Within r2SCAN+rVV10, a Si atom (in C2H6FSi; bonded to F and 2 C, and to 2 Mo of the surface) of reacted SiMe3F (split into C2H6FSi (on Mo) and CH3 (on Mo)) on clean Mo(110) surface (coverage 0.89 per nm²) (remark: other products may be lower) is found to have a bond length d(Si-F) of 1.70 Å, a shortest Si–C bond length of 1.88 Å, a max. Si-C bond distance of 1.91 Å, a closest Si–Mo contact distance to the surface of 2.62 Å, a maximum bond length r_max(Si–Mo_surf) of 2.72 Å and a height along the surface normal, measured from the adsorbate-free slab's topmost heavy atom of 2.3 Å.